With r²SCAN, we obtain for Dy2ZrS5 (dysprosium zirconium sulfide) (Pnma, orthorhombic) a mean Bader basin volume (Dy) of 15.3 Å³, a mean Bader basin volume (Zr) of 12.3 Å³ and a mean Bader basin volume (S) of 23.9 Å³.
With r²SCAN, we obtain for Ti2TaRh5 (Pbam) a mean Bader basin volume (Ti) of 9.2 Å³, a mean Bader basin volume (Ta) of 12.4 Å³ and a mean Bader basin volume (Rh) of 17.5 Å³.
Calculations on TiMn3Pt12 intermetallic (P4/mmm, tetragonal) with r²SCAN yield a mean Bader basin volume (Ti) of 8.6 Å³, a mean Bader basin volume (Mn) of 9.6 Å³ and a mean Bader basin volume (Pt) of 16.8 Å³.
Calculations on α-zirconium(IV) sulfate with r²SCAN yield a mean Bader basin volume (Zr) of 10.0 Å³, a mean Bader basin volume (S) of 3.3 Å³ and a mean Bader basin volume (O) of 14.1 Å³.